Simulation summary

LDA gives monoclinic LaYSi2O7 (space group C2, no. 5) (remark: doubtful: it includes the strain energy of another functional's geometry) an enthalpy of formation of -3.59 eV per atom.